Simulation summary

With r2SCAN, we obtain for a neutral Se vacancy (next to 3 Cd and 3 Pb) in Pb2CdSnSe4 (R-3m) (32-atom cell, from the pure elements) an energy of formation of 2.6 eV.

Calculations on a C_N center in N₂Rb₂Te (C2/c, No. 15) (1 of 12 replaced) with PBEsol yield a total spin magnetic moment of the cell of 1 μ_B and a largest single-site spin moment (m_max) of 0.151 μ_B.

Calculations on a (110)-oriented surface of BaN₃W (C2/m, No. 12) (thickness t = 14.9 Å) with mBEEF yield an EA of 1.3 eV.

With r2SCAN+D3(BJ), we obtain for an atomically thin sheet of HSe₂V (R3m, No. 160) (3-layer-thick film) a VBM depth below vacuum of 5.6 eV.

With PET-OMat-S (machine-learned potential), we obtain for AgAu₃In₄Nb₄ (Imm2, No. 44) a modulus of rigidity (Hill average) of 40.99 GPa, a Young's modulus (Voigt–Reuss–Hill average) of 109.5 GPa, a maximum phonon frequency at Γ (simulation cell) of 189.2 cm-1, a mixing enthalpy with respect to P63/mmc NbAuIn and P63/mmc NbAgIn of -0.660 meV atom⁻¹, a ν_H of 0.335 and a polycrystalline longitudinal sound velocity of 3.878 km s⁻¹.

With r2SCAN, we obtain for AuCa₃Pt₂ (Cmmm, No. 65) a near-Fermi-level density of states (DOS, window half-width ≈ 0.2 eV) of 0.296 states/eV per atom.

With HSE06, we obtain for a (001)-oriented surface of SeSr₃Te₂ (Immm, No. 71) (thickness t = 20.6 Å) a surface energy γ of 0.6 J m⁻².

Calculations on a (100)-oriented surface of AlGaPd (I4mm, No. 107) (thickness t = 8.3 Å) with HSE06 yield an E_vac − E_F of 4.7 eV.

Calculations on a Va_In (q = 0) center (site 3 of 3) in In₃MgSc₄ (Pmma, No. 51) (supercell of 32 atoms) with MS1 yield a near-Fermi-level density of states (DOS, window half-width ≈ 0.4 eV) of 0.830 states/eV per atom.

Calculations on a Ca_In center in zinc-blende InSb (F4̄3m, No. 216) (1 of 16 replaced) with LDA+U yield a computed highest occupied to lowest unoccupied eigenvalue gap of 0.000 eV.

With WC, we obtain for As₂Sr₃ (P3̄m1, No. 164) a hole effective mass m_h* harmonically averaged over directions of 0.247 mₑ.

With HSEsol+SOC, we obtain for a (111) film of Ti3Te (about 7 Å thick) a near-Fermi-level density of states (DOS, window half-width ≈ 0.2 eV) of 1.087 states/eV per atom.

Calculations on the (10-10) surface of Zn6S5Se (P31m) (17.2 Å film) with HSE06 yield an average nearest-neighbor distance ⟨d_NN⟩ of 2.327 Å, a film thickness measured between the outermost atomic centers of 15.72 Å and a shortest interatomic distance d_min of 2.245 Å.

With r2SCAN, we obtain for a Mo_Al center in NiAs-type AlP (P6₃/mmc, No. 194) (1 of 24 replaced) a near-Fermi-level density of states (DOS, window half-width ≈ 0.4 eV) of 0.140 states/eV per atom, a DOS spin polarization near E_F of 19.23 %, a total spin magnetic moment of the cell of 2.65 μ_B and a largest single-site spin moment (m_max) of 1.742 μ_B.

Calculations on CHf₆Ni₂O (C2/m, No. 12) with HSE06 yield a computed E_gap of 0.0 eV.

Calculations on Ag₃Ca₂In₂ (C2/m, No. 12) with r2SCAN yield a volume per atom of 24 Å^3/atom.

With HSE06, we obtain for the (110) surface of Ti2In3 (P4/m) (9.5 Å film) a computed E_gap of 0.0 eV.

With r2SCAN, we obtain for KNbO₃ (Amm2, No. 38) (remark: doubtful) a hole effective mass m_h* harmonically averaged over directions of 1.591 mₑ.

With HISS, we obtain for the (100) surface of Zr8Au (I4/mmm) (14.3 Å film) a computed E_gap of 0.0 eV.

With LDA, we obtain for ordered W₀.₈Mo₀.₂ (I4/m, No. 87) a near-Fermi-level density of states (DOS, window half-width ≈ 0.4 eV) of 0.551 states/eV per atom.

Calculations on an Al_Ir (q = 0) center in Al₂InIr₂NiTi₃ (Amm2, No. 38) (supercell of 27 atoms) with OFR2 yield a near-Fermi-level density of states (DOS, window half-width ≈ 0.4 eV) of 0.466 states/eV per atom.

With HSE06, we obtain for a Ti_Zr center in NbRu₂Zr (P4/mmm, No. 123) (1 of 8 replaced) a ΔE_sub of -0.2 eV.

With r2SCAN, we obtain for a neutral Ga-on-Cr antisite in Cr4NiGaS8 (I-4m2) (28-atom cell) a total spin magnetic moment of the cell of 23 μ_B and a largest single-site spin moment (m_max) of 2.864 μ_B.

With PBEsol, we obtain for PdSbSr (I4₁md, No. 109) a B_0 of 65 GPa.